First-principles data

Calculations on cubic Si [#227] (under a constant hydrostatic pressure of 4 GPa, in tension along [111], other stresses relaxed, stress and strain counted from the hydrostatic state) with r²SCAN yield a stiffness of the softest long-wavelength acoustic mode at a tensile strain of 17.5% of 27.4 GPa.
Calculations on cubic Cu [#225] (under a constant hydrostatic pressure of 4 GPa, in tension along [111], other stresses relaxed, stress and strain counted from the hydrostatic state) with r²SCAN yield a stiffness of the softest long-wavelength acoustic mode at a tensile strain of 10% of 3.8 GPa.
With r²SCAN, we obtain for cubic Ta [#229] (in shear on (123) along [11-1], other stresses relaxed) a minimum acoustic wave modulus ρv_min² (8.8% shear strain) of 27.1 GPa.
Calculations on C [Fd-3m] (under a constant hydrostatic pressure of 8 GPa, in tension along [111], other stresses relaxed, stress and strain counted from the hydrostatic state) with r²SCAN yield a stiffness of the softest long-wavelength acoustic mode at a tensile strain of 12.5% of 115.4 GPa.
Calculations on cubic Rh [#225] (under a constant hydrostatic pressure of 8 GPa, in shear on (111) along [11-2], other stresses relaxed, stress and strain counted from the hydrostatic state) with r²SCAN yield a minimum acoustic wave modulus ρv_min² (12.2% shear strain) of 32.7 GPa.
Calculations on hexagonal gallium nitride (GaN) [#186] (wurtzite structure, in biaxial tension in (10-10), equal strains in the plane, free along its normal) with r²SCAN (remark: past the first instability in r2SCAN) yield an effective elastic constant of the slowest sound wave at a biaxial strain of 14% of -53.9 GPa.
Calculations on LiTaO3 [R3c] (LiNbO3-type structure, in shear on (01-12) along [01-1-1], other stresses relaxed) with r²SCAN yield a minimum acoustic wave modulus ρv_min² (14% shear strain) of 51.5 GPa.
With r²SCAN, we obtain for monoclinic gallium oxide (Ga2O3) [#12] (β-gallia-type structure, axes b < c < a, β = 104°, in hydrostatic tension) a lowest acoustic tensor eigenvalue ρv² at 3% average linear strain of 15.1 GPa.
With r²SCAN, we obtain for hexagonal Ru [#194] (in biaxial tension in (0001), equal strains in the plane, free along its normal) an effective elastic constant of the slowest sound wave at a biaxial strain of 10% of 42.7 GPa.
With r²SCAN, we obtain for cubic Ir [#225] (in biaxial tension in (111), equal strains in the plane, free along its normal) an effective elastic constant of the slowest sound wave at a biaxial strain of 4% of 138.0 GPa and an effective elastic constant of the slowest sound wave at a biaxial strain of 6% of 108.5 GPa.
With r²SCAN, we obtain for cubic NiAl intermetallic [#221] (under a constant hydrostatic pressure of 8 GPa, in tension along [100], other stresses relaxed, stress and strain counted from the hydrostatic state) (remark: past the first instability in r2SCAN) a stiffness of the softest long-wavelength acoustic mode at a tensile strain of 40% of -8.9 GPa, a stiffness of the softest long-wavelength acoustic mode at a tensile strain of 42.5% of -14.6 GPa, a stiffness of the softest long-wavelength acoustic mode at a tensile strain of 47.5% of -31.0 GPa and a stiffness of the softest long-wavelength acoustic mode at a tensile strain of 55% of -55.5 GPa.